## wurtzite AlN, oxygen–zirconium defect pair (ON–ZrAl), charge 0, spin 1, about Cs symmetry, nucleus: Al with 3 N at 1.88 to 1.93 Å and 1 O at 1.97 Å, 2.76 Å from the atom with the most spin
hybrid DFT (HSE06) results
remark: the ground state is unsure
²⁷Al quadrupolar coupling constant: 12.5 MHz
asymmetry parameter η: 0.09
atomic spin population (Voronoi partitioning): 0.186 electrons
s contribution to the site's PAW-sphere spin magnetisation: 0.006 electrons
spin-up minus spin-down p occupation in the atom's PAW sphere: 0.026 electrons
atomic d spin population ρ_d (PAW sphere): 0.021 electrons

## hexagonal La₂O₃ (P-3m1, No. 164), aluminum–fluorine defect pair (AlLa–FO), charge 0, spin 1/2, on the O site with 6 La at a mean 2.73 Å, about C1 symmetry, nucleus: Al with 4 O at 1.79 to 1.81 Å, part of the defect, 3.95 Å from the atom with the most spin
PBEsol on HSE06 geometries results
remark: the cell is far too small for this state
²⁷Al quadrupolar coupling constant: 7.87 MHz
atomic spin population (Voronoi partitioning): 0.004 electrons

## alpha-Al2O3 (R-3c), Zn on Al's site next to interstitial H, charge -1, spin 1/2, about C3 symmetry, nucleus: Al with 6 O at 1.88 to 1.97 Å and 1 H at 1.95 Å, 1.95 Å from the atom with the most spin
r²SCAN on HSE06 geometries results
remark: this charge is never the stable one
²⁷Al quadrupolar coupling constant: 1.00 MHz
atomic spin population (Voronoi partitioning): 0.001 electrons

## β-Ga2O3 (C2/m), Al on Ga's site next to Ca on Ga's site, charge +1, spin 1, on the Ga site with 6 O at a mean 2.00 Å and the Ga site with 6 O at a mean 2.00 Å, about C1 symmetry, nucleus: Al with 6 O at 1.88 to 1.96 Å, part of the defect, 5.24 Å from the atom with the most spin
DD-PBE0 on HSE06 geometries results
²⁷Al quadrupolar coupling constant: 3.22 MHz
atomic spin population (Voronoi partitioning): -0.007 electrons

## α-quartz GeO₂ (P3₁21, No. 152), aluminum–hafnium defect pair (AlGe–HfGe), charge 0, spin 1/2, about C1 symmetry, nucleus: Al with 4 O at 1.71 to 1.81 Å, part of the defect, 1.81 Å from the atom with the most spin
DD-PBE0 on HSE06 geometries results
remark: HSE06, which gave the structure, may spread the hole too far
²⁷Al quadrupolar coupling constant: 14.4 MHz
atomic spin population (Voronoi partitioning): -0.013 electrons

## 3C-SiC (F-43m), Al on Si's site next to Al on Si's site, 3C polytype, charge -1, spin 1/2, about C2v symmetry, nucleus: Al with 4 C at 1.96 to 2.01 Å, part of the defect, 2.01 Å from the atom with the most spin, mean of 2 alike
hybrid DFT (HSE06) results
²⁷Al quadrupolar coupling constant: 8.78 MHz
asymmetry parameter η: 0.27
atomic spin population (Voronoi partitioning): 0.032 electrons
s contribution to the site's PAW-sphere spin magnetisation: -0.003 electrons
spin-up minus spin-down p occupation in the atom's PAW sphere: 0.018 electrons
atomic d spin population ρ_d (PAW sphere): 0.011 electrons

## β-Si₃N₄, aluminum–silicon defect pair (AlSi–SiN), charge +1, spin 1/2, on the N site with 3 Si at a mean 1.73 Å, about C1 symmetry, nucleus: Al with 3 N at 1.77 to 1.79 Å and 1 Si at 2.49 Å, part of the defect, 2.49 Å from the atom with the most spin
r²SCAN on HSE06 geometries results
remark: this charge is never the stable one
²⁷Al quadrupolar coupling constant: 23.4 MHz
atomic spin population (Voronoi partitioning): 0.092 electrons

## rutile TiO2 (P42/mnm), Al on Ti's site next to interstitial H, charge +1, spin 1/2, about C1 symmetry, nucleus: Al with 6 O at 1.87 to 1.96 Å, part of the defect, 1.94 Å from the atom with the most spin
DD-PBE0 on HSE06 geometries results
²⁷Al quadrupolar coupling constant: -2.00 MHz
atomic spin population (Voronoi partitioning): -0.006 electrons

## C (Fd-3m), Al on C's site next to Be on C's site, charge 0, spin 1/2, about Cs symmetry, nucleus: Al with 6 C at 1.87 to 2.22 Å and 1 Be at 1.94 Å, part of the defect, 1.97 Å from the atom with the most spin
r²SCAN on HSE06 geometries results
remark: the sign means little, as η is near 1
²⁷Al quadrupolar coupling constant: 9.05 MHz

## HfZrO₄ (Pc, No. 7), aluminum–fluorine defect pair (AlZr–FO), polar orthorhombic phase, Hf and Zr in alternate (001) planes, charge -1, spin 1/2, on the O site with 1 Hf and 2 Zr at a mean 2.11 Å, about C1 symmetry, nucleus: Al with 5 O at 1.90 to 1.98 Å and 1 F at 1.93 Å, part of the defect, 3.95 Å from the atom with the most spin
hybrid DFT (HSE06) results
²⁷Al quadrupolar coupling constant: 4.40 MHz
asymmetry parameter η: 0.62
atomic spin population (Voronoi partitioning): 0.000 electrons

## rutile SnO₂, aluminum–aluminum defect pair (AlSn–AlSn), charge 0, spin 1, about C1 symmetry, nucleus: Al with 6 O at 1.87 to 2.17 Å, part of the defect, 2.17 Å from the atom with the most spin
DD-PBE0 on HSE06 geometries results
²⁷Al quadrupolar coupling constant: -3.83 MHz
atomic spin population (Voronoi partitioning): -0.007 electrons